Calculations on Rh(CH2CHCH2)3* + H* → Rh(CH2CHCH2)2* + CH3CHCH2* over Rh(111) at an H precoverage of 5.1 per nm² (1.57 nm² cell) with rev-vdW-DF2 (remark: this method missed its lab check on clean surfaces' barriers; a lower path, on which other bonds change too, may exist; only an estimate, as no saddle converged) yield an activation barrier with respect to the separately adsorbed reactants of 0.52 eV.
With RPBE//rev-vdW-DF2, we obtain for the reaction CH2CHO* + O* → CH2CO* + OH* on Mo(110) an activation barrier with respect to the separately adsorbed reactants of 1.64 eV.
Calculations on the reaction Ru(PhEt)(chd)* + O* → Ru(chd)* + cyclo[C(CH2CH3)CH(O)CHCHCHCH]* on Ru(10-15) (PhEt: ethylbenzene, chd: 1,3-cyclohexadiene) with optB88-vdW//rev-vdW-DF2 (remark: the same calculation in rev-vdW-DF2 missed its lab check; a bond is so stretched that an adsorbate may be little more than its pieces; the saddle is only one stage's, and another may be higher; the barrier may be far too high, as the path may not begin at the reactant's lowest pose; the path may not begin at the reactant's pose; DFT didn't follow the whole path) yield an activation barrier with respect to the separately adsorbed reactants of 2.51 eV.
Calculations on the W(110) surface reaction step WCl5(s) + AlH3(s) → AlH3Cl(s) + WCl4(s), with (s) denoting an adsorbed surface species with r²SCAN+rVV10//rev-vdW-DF2 (remark: the same calculation in rev-vdW-DF2 missed its lab check; the barrier may be far too high, as the path may not begin at the reactant's lowest pose; only an estimate, as no saddle converged) yield an activation barrier with respect to the separately adsorbed reactants of 1.22 eV.
Calculations on the surface reaction CHCHC(CHC)CHCH* + O* ⟶ CHCHC(CHC)CHC* + OH* on the Co(0001) slab with optB88-vdW//rev-vdW-DF2 (remark: the same calculation in rev-vdW-DF2 missed its lab check) yield an activation barrier with respect to the separately adsorbed reactants of 1.33 eV.
Calculations on the surface reaction CHC(O)CH2O* + O* ⟶ CHC(O)CHO* + OH* on the Cu(111) slab with r²SCAN+rVV10//rev-vdW-DF2 (remark: the same calculation in rev-vdW-DF2 missed its lab check) yield an activation barrier with respect to the separately adsorbed reactants of 1.39 eV.
With rev-vdW-DF2, we obtain for Al(N(CH3)2)2* + Ti(CH3)Cl3* → Al(N(CH3)2)2Cl* + Ti(CH3)Cl2* on the Al-terminated γ-TiAl(110) surface (remark: this method missed its lab check; close to its periodic image, so may depend on the cell's size; a lower minimum lies just before the saddle) an activation barrier with respect to the separately adsorbed reactants of 0.54 eV.
With optB88-vdW//rev-vdW-DF2, we obtain for the Langmuir–Hinshelwood step H2O* + O* → 2 OH* on the Al termination of Al3Ti(110) (remark: the same calculation in rev-vdW-DF2 missed its lab check) an activation barrier with respect to the separately adsorbed reactants of 0.17 eV.
With optB88-vdW//rev-vdW-DF2, we obtain for the reaction 2 NH* → NH2* + N* on N-terminated ε-TaN(10-11) (remark: the same calculation in rev-vdW-DF2 missed its lab check; a much lower path may exist) an activation barrier with respect to the separately adsorbed reactants of 2.13 eV.
With r²SCAN+rVV10//rev-vdW-DF2, we obtain for the reaction of adsorbed MoI2 with adsorbed H to form adsorbed MoI and adsorbed HI on the Si-terminated (112) surface of MoSi2 in the tetragonal structure (remark: the same calculation in rev-vdW-DF2 missed its lab check; the saddle has no imaginary mode on a rigid slab) an activation barrier with respect to the separately adsorbed reactants of 2.20 eV.
With r²SCAN+rVV10//rev-vdW-DF2, we obtain for the step Al(C2H5)3Cl* + Cu* → Al(C2H5)2Cl* + Cu(C2H5)* on the Al-terminated (001) facet of the θ phase of CuAl2 (remark: the same calculation in rev-vdW-DF2 missed its lab check; the surface itself rearranges; the path may rise further; only an estimate, as no saddle converged) an activation barrier with respect to the separately adsorbed reactants of 0.50 eV.
Calculations on the conversion of adsorbed Ti(NH)F4 and adsorbed hydrogen into adsorbed Ti(NH)F3 and adsorbed HF on N/Ti-terminated TiN(100) with r²SCAN+rVV10//rev-vdW-DF2 (remark: the same calculation in rev-vdW-DF2 missed its lab check; a reactant or product has no intact minimum) yield an activation barrier with respect to the separately adsorbed reactants of 1.70 eV.
With RPBE//rev-vdW-DF2, we obtain for the elementary step H2(ads) + Cl(ads) → HCl(ads) + H(ads) on Ir(111) (remark: only an estimate, as no saddle converged) an activation barrier with respect to the separately adsorbed reactants of 0.28 eV.
With optB88-vdW//rev-vdW-DF2, we obtain for the reaction Ni(Me-amd)* + O* → Ni(CH3NC(CH3)NCH2)* + OH* on Ni(111) (Me-amd: N,N'-dimethylacetamidinate) (remark: the same calculation in rev-vdW-DF2 missed its lab check) an activation barrier with respect to the separately adsorbed reactants of 1.26 eV.
With r²SCAN+rVV10//rev-vdW-DF2, we obtain for Ni(tmeda)Cl2* + Al(CH3)2* → Ni(tmeda)Cl* + Al(CH3)2Cl* on the Al/Ni-terminated NiAl(110) surface (tmeda: tetramethylethylenediamine) (remark: the same calculation in rev-vdW-DF2 missed its lab check; only an estimate, as no saddle converged; further bonds break past the saddle) an activation barrier with respect to the separately adsorbed reactants of 0.04 eV.
With r²SCAN+rVV10//rev-vdW-DF2, we obtain for the reaction Si3H8* + Br* → SiH3SiH2SiH2* + HBr* on Si-terminated C54-TiSi2(111) (remark: the same calculation in rev-vdW-DF2 missed its lab check) an activation barrier with respect to the separately adsorbed reactants of 1.29 eV.